DFT results

KYP2O7 (space group Cmcm, #63) by r2SCAN -> cell volume per atom 14.7 Å3/atom